Computed values

formula & symmetry & case & method & typical nearest-neighbor distance d(Cu–Cu) [angstrom] & typical nearest-neighbor distance from Cu to Al [angstrom] & typical nearest-neighbor distance d(Al–Al) [angstrom] \\
\hline
Al & Fm-3m & randomly placed Cu atoms on Al sites, 12.0 per 100 lattice sites & PBEsol & 2.86 & 2.69 & 2.75 \\